Computed values

cubic InAu$_{4}$Sb (F$\bar{4}$3m, No. 216), 8 GPa; SCAN; volume 19 A^3/atom
orthorhombic PtCoFe$_{2}$ (Pmmm, No. 47); DFT (PBEsol); magnetization M 1.8 μB per atom
cubic Sc$_{3}$BBi (Pm$\bar{3}$m, No. 221); r²SCAN+rVV10 (remark: doubtful: differences from other cells or methods may come from unequal k-meshes, smearings or other settings); longitudinal acoustic velocity (polycrystalline average) 5.494 km/s; isotropic aggregate V$_{S}$ 3.430 km/s; Debye temperature derived from elastic moduli 411.9 K
tetragonal ZnPb$_{4}$Se$_{5}$ (I4/mmm, No. 139); GFN1-xTB (tight binding) (remark: without LO-TO splitting); ω$_{max}$(Γ) 169 1/cm
orthorhombic Sc$_{2}$AlN$_{3}$ (Immm, No. 71); DFT (PBEsol); calculated energy gap 0.5 eV
trigonal InNaCl$_{4}$ (P3m1, No. 156), keeping the NaInBr$_{4}$ lattice; DFT-LDA; calculated energy gap 0.0 eV
rhombohedral InSc$_{4}$N$_{5}$ (R$\bar{3}$m, No. 166), biaxially strained by +0.75% in the (0001) plane; DFT (PBEsol); lattice strain perpendicular to the (0001) planes -0.374 %
trigonal Ga$_{3}$InTe$_{4}$ (P3m1, No. 156); PBE+D3(BJ) (remark: without LO-TO splitting); ω$_{max}$(Γ) 282 1/cm